Calculated properties

| crystal | space group | system | theory | remark | result |
|---|---|---|---|---|---|
| MoVSe4 | Pmma | Cl substituting for Se (next to 1 Mo and 2 V), 1 in 16 | PBEsol+DMFT | - | largest lasting moment of a d shell in the paramagnet 0.419 μB; largest instantaneous moment of a d shell 1.873 μB |
| RuO3 | P6322 | (11-20) surface, 4.7 Å film | HSE12 | doubtful: it includes the strain energy of another functional's geometry | surface energy -0.02 J/m2 |
| TiIrZn2 | No. 216 | (110)-oriented surface, slab thickness = 6.5 Å | optPBE-vdW | doubtful: the cell's symmetry or starting geometry may have kept it from a lower structure | density of states within about 0.2 eV of the Fermi level 0.848 states/eV per atom |
| Ta3Nb8 | No. 12 | (001)-oriented surface, slab thickness = 6.2 Å | r2SCAN meta-GGA | - | surface energy 2.70 J/m2 |
| ordered Sn0.25Si0.75 | No. 8 | neutral interstitial copper atom (Cu_{i}), Sn-rich environment, 40 atoms per supercell | r2SCAN+rVV10 | doubtful | formation energy 1.26 eV |
| gamma-H4NBr | P4/nmm | - | r2SCAN+D3(BJ) | - | elastic constant C44 10.64 GPa; Poisson's ratio (Hill average) 0.236 |
| ordered Zr0.5Ti0.5CuSi2 | No. 99 | neutral titanium vacancy defect (Vac_{Ti}), 32 atoms per supercell, pure elements as reference | DFT (PBEsol) | - | formation energy 3.70 eV |
| BaAg2SiSTe3 | P1 | neutral Ag vacancy (site 2 of 2), 32-atom cell, from the pure elements | HSE06 hybrid DFT | doubtful: it includes the strain energy of another functional's geometry | formation energy 0.61 eV |
| Zr5N5O2 | No. 12 | neutral interstitial nitrogen (N_{i}), 36 atoms per supercell, pure elements as reference | MACE-MPA-0 (machine-learned potential) | - | formation energy 2.46 eV |
| WNi12Zn3 | No. 123 | - | r2SCAN meta-GGA | - | density of states within about 0.4 eV of the Fermi level 0.695 states/eV per atom; spin polarisation near the Fermi level -45.70 %; largest spin moment on one atom 0.498 μB |
| CoAl3 | No. 164 | (11-20)-oriented surface, slab thickness = 8.4 Å | r2SCAN meta-GGA | - | mean distance to the nearest neighbour 2.457 Å; distance between the film's outermost nuclei 6.976 Å; shortest distance between two atoms 2.320 Å |
| delta′-Ti2N | I41/amd | As substituting for Ti, 1 in 20 | r2SCAN meta-GGA | - | lattice constant c 8.923 Å; mean distance from the doped site to its 3 nearest neighbours 2.532 Å; change in volume per atom 1.645 % |